Simulation summary

Compound	Space group	Method	Remark	Formation energy from the elements [eV/atom]
Ga5As4Sb	Imm2	LDA	-	-0.3
W3Te5Se	Cm	rVV10	-	0.0
rhombohedral CaY2TiO6	R3	PBEsol	-	-3.4
rhombohedral Hg4ZnSe5	R3m	PET-OMat-S (machine-learned potential)	-	-0.3
orthorhombic SrCuInS3	Cmcm	rSCAN	doubtful: it includes the strain energy of another functional's geometry	-1.2
tetragonal BaPtGaSn2	I4mm	r2SCAN	-	-0.7
orthorhombic BaSrZnAs2	Cmc2_1	r2SCAN	-	-1.2
orthorhombic Al3BP3Sb	Pmm2	PBEsol	-	-0.2
cubic AgIBr6	Fm-3m	SevenNet-0 (machine-learned potential)	-	-0.1
orthorhombic Nb2Ru2CN	Imm2	PBEsol	-	-0.2
orthorhombic Ca2AgAuCu2Si4	C222	PBEsol	-	-0.4
tetragonal magnesium tin nitride (MgSnN2)	I4_1/amd	r2SCAN	doubtful	-0.4